DFT results

compound & space group & method & harmonic average of the effective mass of holes over crystal directions [mₑ] \\
\hline
MgSn2Ge3O6 & Pmm2 & r2SCAN & 0.779 \\